dicobalt silicide (Co2Si) (P63/mmc), under an applied pressure of 6 GPa by LDA => DOS within ~0.2 eV of E_F 0.842 states/eV per atom
SbB5P6 (Amm2), in the unit cell of AlB5P6 by r²SCAN => DOS within ~0.4 eV of E_F 0.258 states/eV per atom
Sc2YN3 (Immm) by r²SCAN => volume 13 Å3/atom
CdSnGa4O8 (F-43m) by PBEsol => theoretical VBM–CBM gap 0.5 eV
hafnium(IV) silicate (HfSiO4) (I41/amd), uniaxially strained by +3.6% along [100], zero transverse strain by HSE06@PBE => theoretical VBM–CBM gap 7.1 eV; vs expt.: unstrained HfSiO4 (amorphous): band gap 6.0 eV
PbSi5C6 (P31m) by PET-OMat-S (machine-learned potential) => E_f 0.1 eV per atom
Ba2SrTi3O9 (Pmm2), uniaxially strained by +2% along [010], zero transverse strain by MACE-MPA-0 (machine-learned potential) => strain energy per atom 4.102 meV per atom, uniaxial stress σ (positive in tension) 4.866 GPa
SiPbN2F2 (Cmmm) by r²SCAN+D3(BJ) => DOS within ~0.2 eV of E_F 0.296 states/eV per atom
GeTi3O8 (P312), -4.5% uniaxial strain along [0001], other dimensions held by PBEsol (remark: without LO-TO splitting) => top zone-centre optical mode 1057 cm-1
GdY3Ni4Sb4 (P-43m) by SCAN => net magnetic moment μ 0.6 μ_B/atom
MoZr4N5 (Immm) by vdW-DF-cx (remark: doubtful: it includes the strain energy of another functional's geometry) => E_f -1.9 eV per atom
AuInAsCl (P3m1) by rev-vdW-DF2 => volume 30 Å3/atom